Task: estimate the BEEF-vdW result for a nickel substitutional on rhodium in scandium rhodium cobalt boride (ScRh₂CoB) (P4/mmm) (1 in every 12 substituted) (remark: doubtful: it includes the strain energy of another functional's geometry).
Answer: substitution energy 0.50 eV